Simulation summary

1. O vacancy with 2 N in place of 2 O beside it near the interface of amorphous Al2O3 on β-Ga2O3(-201), 1.1 Å into β-Ga$_{2}$O$_{3}$ from interface 1: TASK (remark: one site in one model; the defect moves or rebonds away from this site; includes a wider rearrangement of the stack; the same calculation in HSE06 missed its lab check) defect transition energy (+1/0) measured upward from the top of the β-Ga$_{2}$O$_{3}$ valence band 1.77 eV
2. the aqueous oxidation of the Si-Si bond of Si(SiH3)(OH)2-SiH3 (a cluster model of silicon) by Cl2, 3 further explicit waters, etchant at 1 mol/L, one-step oxidation: PBE0-D3(BJ)/SMD//B3LYP-D4 (remark: this method missed its lab check) ΔG$_{RC}$ relative to isolated reactants (T = 25 °C) 11.4 kJ mol⁻¹, transition-state Gibbs free energy relative to separated reactants, formation of 2 Si-Cl bonds with Si-Si and Cl-Cl cleavage at 25 °C 48.0 kJ mol⁻¹, G$_{rel}$ of the product complex (25 °C, reference: infinitely separated reactants) -395.3 kJ mol⁻¹
3. amorphous mixed oxide of indium, gallium and zinc in the atomic proportions 2:1:2, O atom (bonded to 1 In, 1 Ga and 2 Zn; 2.53 Å from the defect) at interstitial H (charge -1; as H on metal; nearest metals In at 1.8 Å, Zn at 1.9 Å, Ga at 2.7 Å, Zn at 2.8 Å and In at 3.6 Å): HSE06 on r²SCAN geometries (remark: such values missed their lab check; a learned potential made the glass; usually not the lowest form at this charge; includes a lasting rearrangement of the glass) oxygen-17 quadrupolar coupling C_Q 2.42 MHz
4. c-elemental silicon, Au$_\text{Si}$-Cr$_\text{i}$ associate, charge -1, spin 2, about Cs symmetry, nucleus: Si with 4 Si at 2.32 to 2.44 Å and 1 Cr at 2.49 Å, 2.49 Å from the atom with the most spin, mean of 2 alike: PBEsol on HSE06 geometries (remark: not a gapped ground state in this method; sensitive to the k-mesh) site spin magnetisation (Voronoi-cell integration) 0.123 electrons
5. amorphous Ga-Zn oxide (Ga:Zn = 1:1), O atom (bonded to 1 Ga and 3 Zn; 3.20 Å from the defect) at an O vacancy holding two H (charge +2; as one H on metal and a hydroxyl; the missing O was bonded to 1 Ga and 2 Zn; nearest metals Ga at 1.7 Å, Zn at 2.1 Å, Zn at 2.1 Å, Zn at 2.9 Å and Zn at 3.8 Å): HSE06 on r²SCAN geometries (remark: such values missed their lab check; a learned potential made the glass) oxygen-17 quadrupolar coupling C_Q 1.36 MHz
6. Ti substituting for Si at the (011) twin boundary in MnP-type NiSi, 3.01 solute atoms per nm²: r²SCAN + Landauer transport (remark: this method missed its lab check on pure metals' clean boundaries; the solute hardly binds there; the solute's site lies off the boundary plane; the solute changed the boundary's structure; may not be converged) impurity-induced excess boundary resistance (resistance × area) 0.75 fΩ m², RA product 2.58 fΩ m², average reflection probability R 59.3 %, Landauer conductance per unit area 0.2294 ×10¹⁵ S/m²
7. α-aluminum(III) oxide, F$_\text{O}$-Y$_\text{Al}$ associate, charge -1, atom: Y with 6 O at 2.11 to 3.01 Å and 1 F at 2.14 Å, part of the defect: r²SCAN ΔSCF (remark: such values missed their lab check, which had only other elements) Y 3d BE shift referenced to the yttrium-on-aluminum defect with charge 0 -1.25 eV, initial-state component of the Y 3d XPS chemical shift, referenced to yttrium substituting for aluminum in the 0 charge state -0.69 eV, final-state relaxation contribution to the Y 3d BE shift (reference: Y on the Al sublattice at charge 0) -0.56 eV
8. defect complex of an oxygen vacancy and an added hydrogen atom near the a-La$_{2}$O$_{3}$/a-SiO$_{2}$ heterointerface, in the amorphous La$_{2}$O$_{3}$, 0.5 Å away from interface 1: r2SCAN (remark: one site in one model; shallow levels aren't counted; the passivant doesn't stay bonded at the defect; a nearby site is lower; a lower state of another sort isn't counted; includes a wider rearrangement of the stack) most stable defect charge state with the Fermi energy at the amorphous La$_{2}$O$_{3}$ valence-band edge 3 e, stable charge state with the Fermi level at the conduction band minimum of a-La$_{2}$O$_{3}$ -1 e